tetragonal AsCl12InRb4 in P4/mmm by r2SCAN+rVV10 shifted to the HSE06 gap -> calculated absorption onset energy minus bandgap 0.38 eV, direct absorption edge (α = 10 μm⁻¹) 2.39 eV, α_direct at λ = 589 nm 5.0 per μm, maximum theoretical PV efficiency for a 0.5-micrometer-thick absorber (direct absorption only) 18.6 %